First-principles data

Within r2SCAN meta-GGA, Ag3Cu2Pd2 (Cmmm) is found to have an atomic volume of 15 A^3/atom.

Within r2SCAN meta-GGA, CuNiMg4 (P6222) is found to have a bandwidth of hyperbolic dispersion of 0.00 eV and an avg. Im ε_inter for λ from 800 to 2500 nm of 54.

TaCa2Li3Se6 (C2/m) was studied in r2SCAN meta-GGA, where its shortest Ta–Se bond length equals 2.60 Å, its shortest Li–Se bond length equals 2.63 Å and its shortest Ca–Se bond length equals 2.89 Å.

Within r2SCAN meta-GGA, Yb2Te4O11 (C2/c) is found to have a shortest Te–O bond length of 1.84 Å and a shortest Yb–O bond length of 2.21 Å.

GaFe4Hf (F-43m) was studied in r2SCAN meta-GGA, where its magnetization equals 1.14 T and its spin polarisation at the Fermi level equals -39 %.

Within r2SCAN+rVV10, KCdSb (P4/nmm) is found to have a formation energy per atom of -0.5 eV atom⁻¹.

C6H6O5S (P21/c) was studied in r2SCAN+rVV10, where its shortest H–O bond length equals 1.00 Å, its shortest C–H bond length equals 1.08 Å, its shortest C–O bond length equals 1.22 Å and its shortest O–S bond length equals 1.51 Å.

Within r2SCAN meta-GGA, BiPd4Sr (F-43m) is found to have a formation energy per atom of -0.4 eV atom⁻¹.

PuInCl5 (P1) was studied in r2SCAN+U, where its avg. Bader charge (In) equals 1.29 e, its avg. Bader charge (Pu) equals 2.10 e and its avg. Bader charge (Cl) equals -0.68 e.

Mn2I3Br (P3m1) was studied in r2SCAN + spin-orbit coupling, where its magnetocrystalline anisotropy energy per unit volume equals -0.29 MJ/m³ and its magneto-crystalline anisotropy energy E_MCA equals -0.17 meV per magnetic atom.

Within r2SCAN meta-GGA, Sn2Ru2LaB (P4/mmm) is found to have a modulus of the ruthenium nuclear quadrupole coupling e²Qq/h of 40.0 MHz, a highest NQR transition frequency for Ru of 11.9 MHz, an EFG Vzz (Sn) of 8.16 ×10²¹ V/m², a Sn quadrupolar asymmetry parameter ηQ of 0.00, an EFG Vzz (B) of 1.85 ×10²¹ V/m² and a B quadrupolar asymmetry parameter ηQ of 0.00.

Sn-119 Mossbauer data on SnAuY (P63mc) was studied in r2SCAN meta-GGA, where its isomer shift at Sn nuclei (CaSnO3 or SnO2 standard) equals 1.69 mm/s, its tin quadrupole splitting Δ equals -0.72 mm/s, its EFG Vzz (Sn) equals 8.65 ×10²¹ V/m² and its Sn quadrupolar asymmetry parameter ηQ equals 0.00.

Pt6Ni3La2Ca (R-3m) was studied in r2SCAN meta-GGA, where its density of states at the Fermi energy equals 0.50 per eV per atom.

Within r2SCAN meta-GGA, Y7GeS5 (Cmcm) is found to have a ⟨V_Bader⟩(Y) of 17.1 Å^3, a ⟨V_Bader⟩(Ge) of 37.2 Å^3 and a ⟨V_Bader⟩(S) of 27.1 Å^3.

Within r2SCAN meta-GGA, SrPdAl5 (P4/mmm) is found to have a modulus of rigidity (G) of 56.6 GPa, a Young's modulus (Y) of 135 GPa, a Poisson's ratio of 0.19, a calculated density of 4.00 g cm⁻³, a modulus of hydrostatic compression of 73.8 GPa and a universal anisotropy index A^U of 0.12.

Within r2SCAN meta-GGA, Al3Cr2Ti4C3 (C2/c) is found to have a net magnetization of 0.0 μ_B/atom.

GeSi7 (P-43m) was studied in r2SCAN meta-GGA, where its formation energy per atom equals 0.0 eV atom⁻¹.

AgMg2Y3 (P4/mmm) was studied in r2SCAN meta-GGA, where its elastic modulus c11 equals 75.1 GPa, its elastic modulus c12 equals 41.0 GPa, its elastic modulus c13 equals 40.4 GPa, its elastic modulus c33 equals 62.2 GPa, its elastic modulus c44 equals 37.0 GPa and its elastic modulus c66 equals 39.1 GPa.

Within r2SCAN meta-GGA, Sn2MgLa6S14 (P3) is found to have a K/G of 2.06, a vl of 4.63 km s⁻¹, a transverse sound velocity of 2.52 km s⁻¹, a mean sound speed of 2.81 km s⁻¹, a Debye temperature of 288 K and a κ_min of 0.64 W/mK.

Within r2SCAN meta-GGA, ZrYB4 (Immm) is found to have a CIELAB lightness L* of 71, a colour parameter a* of -3, a b* of -1 and a chroma (C*ab) of 4.

Zn2BO3Br (R-3c) was studied in r2SCAN shifted to the HSE06 gap, where its no(589 nm) equals 1.61 and its refractive index for 589 nm light polarised parallel to the c-axis equals 1.72.

IrGe2 (Cmce) was studied in r2SCAN meta-GGA, where its CIELAB lightness L* equals 72, its colour parameter a* equals 4, its b* equals 2 and its chroma (C*ab) equals 5.

PdLaF6 (P-1) was studied in r2SCAN meta-GGA, where its shortest Pd–F bond length equals 1.94 Å and its shortest La–F bond length equals 2.44 Å.

BeP2N4 (R-3) was studied in r2SCAN meta-GGA, where its ⟨V_Bader⟩(Be) equals 1.5 Å^3, its ⟨V_Bader⟩(P) equals 3.3 Å^3 and its ⟨V_Bader⟩(N) equals 14.2 Å^3.